single gas-phase pair of neutral Se and Sb atoms, most stable electronic state found, E = 0 for the dissociated atoms / scalar-relativistic PBE0 (remark: not checked against measurements) / interaction potential at an internuclear distance of 2.2 Å -2.930 eV
aqueous-phase Ge–H bond breaking by the HF2⁻ ion in GeH2(GeH3)-H (a molecular model of germanium), explicit solvation by 3 extra waters, 1 molar etchant, direct channel, not via an adduct / PBE0-D3(BJ)/SMD//B3LYP-D4 (remark: this method missed its lab check; ωB97M-V's barriers for Ge and SiGe are far above those from measured etch rates) / Gibbs free energy barrier at 25 °C (largest rise from the reactants or any preceding minimum) 130.9 kJ mol⁻¹ / log10 of the pseudo-first-order Eyring rate constant per bond in s⁻¹ at 25 °C and 1 mol/L etchant -10.1
aqueous cleavage of the B-O bond of [B(OH)3-OSiH3]⁻ (a cluster model of borosilicate glass) by acid hydrolysis with H3O⁺, 1 M etchant, +3 explicit H2O, dissociative route / ωB97M-V/C-PCM//B3LYP-D4 (remark: this method missed its lab check; the change with temperature is unreliable) / log10 of the pseudo-first-order Eyring rate constant per bond in s⁻¹ at 80 °C and 1 mol/L etchant 7.4 / log10 of the pseudo-first-order Eyring rate constant per bond in s⁻¹ at 160 °C and 1 mol/L etchant 8.4
α-quartz silicon dioxide in P3_221, no. 154, (S_O–C_Si) defect complex, charge 0, atom: C with 3 O at 1.38 to 1.40 Å and 1 S at 1.86 Å, part of the defect / HSE06 ΔSCF on r2SCAN geometries (remark: such values missed their lab check) / C 1s BE shift referenced to the carbon-on-silicon defect with charge 0 -1.48 eV
Al0.83Sc0.17N (wurtzite), Lu content 4.17% of cation sites, 0 GPa, Al38Sc8Lu2N48 quasirandom supercell, single configuration / r2SCAN+rVV10 / effective coordination number around N 3.8 / average bond distance of N to its bonded neighbors 1.924 angstrom
a-GaZnO (Ga:Zn = 1:5), Zn atom (bonded to 4 O at 1.95 to 2.12 Å), non-defective cell, melt-quench realization 2 / r2SCAN meta-GGA (remark: such values missed their lab check; a learned potential made the glass) / ⁶⁷Zn quadrupolar coupling constant C_Q -19.5 MHz / quadrupole asymmetry parameter η 0.70
molybdenum in Im-3m, no. 229, P on Mo's site at the 1/2⟨111⟩ edge dislocation, b = 1/2⟨111⟩, line direction ⟨112⟩, slip plane (110), defect spacing of 7.7 Å along the line / GGA-PBEsol / nearest-neighbor distance of P in the bulk 2.69 angstrom / q_Löwdin(P), bulk -0.17 e
a-InZnO (In:Zn = 1:2), O atom (neighbours Zn at 2.00 Å (which has 4 O), In at 2.05 Å (5 O), In at 2.10 Å (5 O); 2.54 Å from the defect) at an O vacancy holding one H (charge +1; as H on metal; the missing O was bonded to 2 In and 2 Zn; nearest metals Zn at 2.0 Å, Zn at 2.1 Å, In at 2.1 Å, In at 2.4 Å and Zn at 3.4 Å) / HSE06 on r2SCAN geometries (remark: such values missed their lab check; a learned potential made the glass) / C_Q (e²qQ/h) of ¹⁷O 5.90 MHz / quadrupole asymmetry parameter η 0.56
a-GaZnO (Ga:Zn = 2:1), O atom (bonded to 2 Ga and 1 Zn; 3.73 Å from the defect) at interstitial H (charge -1; as a hydroxyl; nearest metals Ga at 2.5 Å, Ga at 2.5 Å, Zn at 2.6 Å, Zn at 2.7 Å and Ga at 3.1 Å) / r2SCAN meta-GGA (remark: such values missed their lab check; a learned potential made the glass; metals trap two of the electrons, and in HSE06 such forms are almost never as stable as charge +1; includes a lasting rearrangement of the glass) / C_Q (e²qQ/h) of ¹⁷O 4.46 MHz / quadrupole asymmetry parameter η 0.62
gaseous ZnEt(NEtMe), name: ethyl(ethylmethylamido)zinc / ωB97M-V//ωB97X-D3(BJ) (remark: not checked against measurements; the ion is at best metastable) / adiabatic electron affinity EA_ad -0.36 eV / vertical detachment energy of the anion 0.35 eV
freestanding MgO thin film with (210) surfaces and 16 cation layers derived from the Fm-3m rocksalt structure, 2×1 in-plane cell, uptake of 2 HF per face per 39 Å² / r2SCAN+rVV10 (remark: not checked against measurements) / effective coordination number (ECoN) of cation layer 7, counted from the surface (average of the two surfaces) 6.0 / effective coordination number (ECoN) of cation layer 8, counted from the surface (average of the two surfaces) 6.0
shorted FeCAP made of (001)-oriented Pca21 Hf0.5Zr0.5O2 and Pt(111) electrodes, 8 cation planes in the ordered alloy film, lattice mismatch taken up by straining the fcc platinum, sharp-interface monodomain model, polarization relative to the cubic fluorite parent / r2SCAN+rVV10 (remark: the same calculation in HSE06 missed its lab check; the electrode is strained by up to 5.7%; an electrode reconstructed) / Schottky barrier for electrons ΦBn (P away from the contact) 2.80 eV / Schottky barrier for electrons ΦBn (P toward the contact) 2.92 eV / hole SBH at the interface on the tail side of the polarization vector 1.80 eV / φBp at the interface where P points from the film into the electrode 1.68 eV